Calculated properties

We ran SevenNet-l3i5 (machine-learned potential) on Ge3 S2 Se2 Sn2 Te1 [#8] (remark: doubtful: the cell and its end members may not have kept one structure) and found that its E_mix (ref. Sn₂Ge₃Se₂Te₃ and Sn₂Ge₃Se₂S₃, both Cm) is 3.512 meV per atom.